DFT results

VMoN in P31m, #157 by DFT (r2SCAN) -> E_form -0.7 eV per atom
La₂PdTe in R3̄m, #166 by DFT (r2SCAN) -> E_form -1.3 eV per atom
W2MoSiC4 in P3m1 by PET-OMat-S (machine-learned potential) -> E_form 0.4 eV per atom
InAl₄Sb₃As₂ in R3m, #160 by optB88-vdW (remark: doubtful: it includes the strain energy of another functional's geometry) -> E_form -0.3 eV per atom
Sc₂Ir in I4/mmm, #139 by optPBE-vdW -> E_form -0.7 eV per atom
HfAu₅Al in P4/mmm, #123 by DFT-PBEsol -> E_form -0.3 eV per atom
GaAlN2 in Pmn21 by r2SCAN+D4+SOC (remark: doubtful: it includes the strain energy of another functional's geometry) -> E_form -1.2 eV per atom
Hf₃As₄ in I4̄3d, #220 by PET-OMat-S (machine-learned potential) -> E_form -0.8 eV per atom